Computed values

compound, space group, functional, result
La12ZnAl3, P4/mmm, r2SCAN meta-GGA, Zn-site V_zz 0.64 ×10²¹ V/m²; η_Q(Zn) 0.00; Zn quadrupolar coupling constant C_Q (absolute value) 1.89 MHz; highest Zn NQR frequency 0.566 MHz
Cr2FeN, No. 63, r2SCAN meta-GGA, N-site V_zz 0.74 ×10²¹ V/m²; η_Q(N) 0.80; N quadrupolar coupling constant C_Q (absolute value) 0.365 MHz; highest N NQR frequency 0.347 MHz
Rb2MnPu2Se6, No. 12, r2SCAN+rVV10, Rb-site V_zz -5.36 ×10²¹ V/m²; η_Q(Rb) 0.05; Rb quadrupolar coupling constant C_Q (absolute value) 17.3 MHz; highest Rb NQR frequency 8.65 MHz; Mn-site V_zz 0.50 ×10²¹ V/m²; η_Q(Mn) 0.90
Li2HgGa2I6, No. 2, r2SCAN+rVV10, Li-site V_zz 0.083 ×10²¹ V/m²; η_Q(Li) 0.37; Li quadrupolar coupling constant C_Q (absolute value) 0.081 MHz; highest Li NQR frequency 0.041 MHz; Ga-site V_zz -9.42 ×10²¹ V/m²; η_Q(Ga) 0.37
Ba2CaPd4Sb3, No. 115, r2SCAN+rVV10, Ba-site V_zz -4.61 ×10²¹ V/m²; η_Q(Ba) 0.97; Ba quadrupolar coupling constant C_Q (absolute value) 26.3 MHz; highest Ba NQR frequency 15.1 MHz; Ca-site V_zz 4.01 ×10²¹ V/m²; η_Q(Ca) 0.00
Ti3Ru4In, No. 166, r2SCAN meta-GGA, In-site V_zz 1.88 ×10²¹ V/m²; η_Q(In) 0.00; In quadrupolar coupling constant C_Q (absolute value) 35.1 MHz; highest In NQR frequency 5.85 MHz
Sr3Zn3Ge2, No. 63, r2SCAN meta-GGA, Ge-site V_zz 6.10 ×10²¹ V/m²; η_Q(Ge) 0.09; Ge quadrupolar coupling constant C_Q (absolute value) 28.9 MHz; highest Ge NQR frequency 4.81 MHz
BiTiRuO6, No. 149, r2SCAN meta-GGA, Bi-site V_zz -9.64 ×10²¹ V/m²; η_Q(Bi) 0.03; Bi quadrupolar coupling constant C_Q (absolute value) 98.4 MHz; highest Bi NQR frequency 16.4 MHz; Ti-site V_zz 1.00 ×10²¹ V/m²; η_Q(Ti) 0.03
MnCuAu6, No. 12, r2SCAN meta-GGA, Mn-site V_zz -0.38 ×10²¹ V/m²; η_Q(Mn) 0.89; Mn quadrupolar coupling constant C_Q (absolute value) 3.05 MHz; highest Mn NQR frequency 0.822 MHz; Cu-site V_zz -0.41 ×10²¹ V/m²; η_Q(Cu) 0.31
MgPt5Zn2, No. 139, r2SCAN meta-GGA, Mg-site V_zz -0.20 ×10²¹ V/m²; η_Q(Mg) 0.00; Mg quadrupolar coupling constant C_Q (absolute value) 0.975 MHz; highest Mg NQR frequency 0.293 MHz; Zn-site V_zz -1.71 ×10²¹ V/m²; η_Q(Zn) 0.00
LaMg3Zn2, No. 12, r2SCAN meta-GGA, La-site V_zz 4.94 ×10²¹ V/m²; η_Q(La) 0.08; La quadrupolar coupling constant C_Q (absolute value) 24.6 MHz; highest La NQR frequency 5.26 MHz
AgCo2F12, No. 2, r2SCAN+U+rVV10, Ag-site V_zz -13.8 ×10²¹ V/m²; η_Q(Ag) 0.11; Co-site V_zz 5.59 ×10²¹ V/m²; η_Q(Co) 0.47; Co quadrupolar coupling constant C_Q (absolute value) 56.7 MHz; highest Co NQR frequency 11.9 MHz
Sc2Zn5Al, No. 38, r2SCAN meta-GGA, Al-site V_zz 2.00 ×10²¹ V/m²; η_Q(Al) 0.45; Al quadrupolar coupling constant C_Q (absolute value) 7.08 MHz; highest Al NQR frequency 2.05 MHz
CaNiZnGe2, No. 119, r2SCAN meta-GGA, Ge-site V_zz 5.39 ×10²¹ V/m²; η_Q(Ge) 0.40; Ge quadrupolar coupling constant C_Q (absolute value) 25.5 MHz; highest Ge NQR frequency 4.20 MHz
Ba2IrN2, No. 139, r2SCAN meta-GGA, Ba-site V_zz 7.94 ×10²¹ V/m²; η_Q(Ba) 0.00; Ba quadrupolar coupling constant C_Q (absolute value) 45.3 MHz; highest Ba NQR frequency 22.6 MHz; N-site V_zz -6.62 ×10²¹ V/m²; η_Q(N) 0.00
Pu4ZrO10, No. 166, r2SCAN+U, Zr-site V_zz -6.10 ×10²¹ V/m²; η_Q(Zr) 0.10; Zr quadrupolar coupling constant C_Q (absolute value) 26.0 MHz; highest Zr NQR frequency 7.77 MHz